First-principles data

the reaction CH3OH* → CH2OH* + H* on Ru(10-15) precovered with 2.4 Me-amd per nm², 1.69 nm² cell, Me-amd: N,N'-dimethylacetamidinate; harmonic transition-state theory on r2SCAN+rVV10//rev-vdW-DF2 (remark: the same calculation in rev-vdW-DF2 missed its lab check on clean surfaces' barriers); log₁₀ of the forward rate constant k_f (s⁻¹) at 200 °C: 7.7; log₁₀ of the forward rate constant k_f (s⁻¹) at 300 °C: 8.5; log₁₀ of the forward rate constant k_f (s⁻¹) at 400 °C: 9.1; log10(k_rev/s⁻¹) at 300 °C, per site at unit coverages: 5.5
elementary step IrCl(CO)3* → Ir(CO)3* + Cl* on Si-covered Ir(111) with 7.8 preadsorbed Si atoms per nm², surface cell area 1.03 nm²; harmonic transition-state theory on rev-vdW-DF2 (remark: this method missed its lab check on clean surfaces' barriers; a bond is so stretched that an adsorbate may be little more than its pieces; it may split as it lands; the surface itself rearranges; may be too fast, as any rise to the separated fragments isn't counted); log₁₀ of the forward rate constant k_f (s⁻¹) at 200 °C: 12.4; log₁₀ of the forward rate constant k_f (s⁻¹) at 300 °C: 12.4; log₁₀ of the forward rate constant k_f (s⁻¹) at 400 °C: 12.4
the reaction CHCHO* + O* → CHCO* + OH* on Rh(100); harmonic transition-state theory on optB88-vdW//rev-vdW-DF2 (remark: the same calculation in rev-vdW-DF2 missed its lab check on barriers); 200 °C forward rate constant per site at unit coverages, log10(k/s⁻¹): -2.8; 300 °C forward rate constant per site at unit coverages, log10(k/s⁻¹): -0.1; 400 °C forward rate constant per site at unit coverages, log10(k/s⁻¹): 1.9; log10(k_rev/s⁻¹) at 300 °C, per site at unit coverages: -2.3
the reaction CH3CH2OH* → CH3CHOH* + H* on Mo(110) precovered with 2.3 (Cp) per nm², 1.75 nm² cell; harmonic transition-state theory on optB88-vdW//rev-vdW-DF2 (remark: the same calculation in rev-vdW-DF2 missed its lab check on clean surfaces' barriers); log₁₀ of the forward rate constant k_f (s⁻¹) at 200 °C: 3.5; log₁₀ of the forward rate constant k_f (s⁻¹) at 300 °C: 5.0; log₁₀ of the forward rate constant k_f (s⁻¹) at 400 °C: 6.1; log10(k_rev/s⁻¹) at 300 °C, per site at unit coverages: 1.4